With HSE06 hybrid DFT, we obtain for the (111) surface of Y2CuO4 (Cmce) (ending in 2 O over 2 Y, from the bulk band edges) an ionization potential of 6.18 eV.
Calculations on a (001)-oriented tetragonal Ruddlesden-Popper Hf$_2$O$_7$Sr$_3$ surface (I4/mmm) (top layer O, then Sr, from the bulk band edges) with r2SCAN meta-GGA yield an ionization potential of 4.62 eV.
With HSE06 hybrid DFT, we obtain for a (001)-oriented Cu$_2$GaInTe$_4$ surface (I$\bar{4}$2m) (top layer a half layer of Cu, then 2 Te, from the bulk band edges) an ionization potential of 4.90 eV.
With HSE06 hybrid DFT, we obtain for the (10-11) surface of PdGeF6 (R-3) (ending in half a plane of Pd over F, from the bulk band edges) an ionization potential of 10.64 eV.
With HSE06 hybrid DFT, we obtain for a (0001)-oriented α-Ge$_3$N$_4$ surface (top layer 3 N, then Ge$_3$N, from the bulk band edges) an ionization potential of 7.61 eV.
Calculations on the (001) facet of C10H15CaNO9P2 (P-1, #2) (H-terminated, with O beneath, from the bulk band edges) with HSE06 hybrid DFT yield an ionization potential of 7.46 eV.
Calculations on a (01$\bar{1}$1)-oriented Cs$_2$F$_6$Tc surface (P$\bar{3}$m1) (top layer 2 F, then F, from the bulk band edges) with HSE06 hybrid DFT yield an ionization potential of 7.55 eV.
With HSE06 hybrid DFT, we obtain for a (001)-oriented tetragonal Ge$_3$Ru$_2$ surface (top layer a half layer of Ru, then 2 Ge, from the bulk band edges) an ionization potential of 3.90 eV.